hydroxylated monoclinic HfO₂(1̄11) surface (2.3 terminal OH/nm², 2.3 bridging OH/nm²), Hf atom (in C8H21HfN2O; bonded to 2 N and O, and to 2 O of the surface) of the adsorbed product of the step O-Hf(NEt2)3* + H2O → O-Hf(NEt2)2(OH)* + HNEt2 (earlier: Hf(NEt2)4 binds at O-H and loses NEt2 as HNEt2), adsorbed at a surface density of 0.76 × 10¹⁴ per cm² / PBEsol ΔSCF on r2SCAN+rVV10 geometries (remark: its lab check passed, but had no case like this; its calibration, in a metal, may not carry over; the product may have lower forms; less sure for a transition metal in a compound) / Hf 4f7/2 BE (vs. E_vac of the adsorbate-free surface, one-point calibration to experiment) 20.57 eV
Si(100)-(2×1), with one H on each dimer atom, reaction MoCl5 → MoCl4* + Cl* (opening one of the surface's Si-Si bonds), 1.18 nm² cell / optB88-vdW//r2SCAN+rVV10 (remark: not checked against measurements) / reaction energy with the products still adsorbed, referenced to the separated reactants -0.81 eV